First-principles data

Formula & Space group & Functional & Result \\
\hline
MgMn2P2 & P-3m1, trigonal & PBEsol & elastic constant C13 41.37 GPa; elastic constant C33 188.6 GPa; elastic constant C44 48.60 GPa; largest spin moment on one atom 1.040 μB; Poisson's ratio (Hill average) 0.337; longitudinal speed of sound in a polycrystal 6.089 km/s \\
Ba2S3Sr & P-3m1, trigonal & r2SCAN & elastic constant C13 32.81 GPa; elastic constant C33 76.69 GPa; elastic constant C44 36.06 GPa; Poisson's ratio (Hill average) 0.249; longitudinal speed of sound in a polycrystal 4.562 km/s; transverse speed of sound in a polycrystal 2.637 km/s \\